Simulation summary

[DFT (PBEsol)] tetragonal HfPd9Zn2 (space group P4/mmm, tetragonal), substitutional copper on the palladium site (site 3 of 4), 1 out of 18: density of states within about 0.4 eV of the Fermi level = 0.729 states/eV per atom
[HISS] Mn2S6Ti, neutral sulfur-site vacancy (next to 2 Mn and 1 Ti) in a sheet, 27-site supercell (remark: doubtful): electron affinity = 5.48 eV
[N12] monoclinic AsBa4Se2 (space group P21/m, monoclinic): density of states within about 0.4 eV of the Fermi level = 0.559 states/eV per atom
[r2SCAN meta-GGA] tetragonal AgCa2NRh (space group P4/mmm, tetragonal): density of states within about 0.4 eV of the Fermi level = 0.359 states/eV per atom
[DFT-LDA] monoclinic C5Ti3V2 (space group C2/m, monoclinic): density of states within about 0.4 eV of the Fermi level = 0.355 states/eV per atom
[DFT (PBEsol)] trigonal FeK3O9Ta2 (space group P-3m1, trigonal), neutral antisite iron on the tantalum sublattice, 30-atom supercell, elemental reference states (remark: doubtful): defect formation energy = 8.17 eV
[LAK] RuPdGeSi (space group Pmn21) (remark: doubtful: it includes the strain energy of another functional's geometry): energy of formation = -0.39 eV per atom
[r2SCAN+D3(BJ)] YPdZnGe2 (space group I-4m2), Si substituting for Ge, 1 in 10: substitution energy = -0.26 eV